Calculated properties

Calculations on one Xe atom in a-SiBCN containing 8 at.% H (Si28B24N54C8H10 cell) with r2SCAN+rVV10 (remark: not checked against measurements; the glass is a bond-switching model; in some cells counted from a lower form of the glass) yield a solution energy at the lowest site (from the free gas, negative if bound, median over 5 cells) of -0.23 eV and a solution energy at the lowest site with zero-point energy (from the free gas, negative if bound, median over 5 cells) of -0.22 eV. Calculations on one H2O molecule in amorphous-phase Hf2Si2O5N2 with r2SCAN on r2SCAN+rVV10 geometries (remark: not checked against measurements; a learned potential made the glass; for the intact gas, which may also react with the glass) yield a solution energy at the lowest site (from the free gas, negative if bound, median over 5 cells) of -1.07 eV. Calculations on one H2 molecule in amorphous Y2O3 with r2SCAN on r2SCAN+rVV10 geometries (remark: not checked against measurements; a learned potential made the glass; for the intact gas, which may also react with the glass; in some cells counted from a lower form of the glass) yield a solution energy at the lowest site (from the free gas, negative if bound, median over 5 cells) of 0.13 eV. Calculations on one He atom in amorphous-phase TiSi2O6 with r2SCAN+rVV10 (remark: not checked against measurements; a learned potential made the glass; in some cells counted from a lower form of the glass) yield a solution energy at the lowest site (from the free gas, negative if bound, median over 5 cells) of -0.04 eV and a solution energy at the lowest site with zero-point energy (from the free gas, negative if bound, median over 5 cells) of -0.03 eV.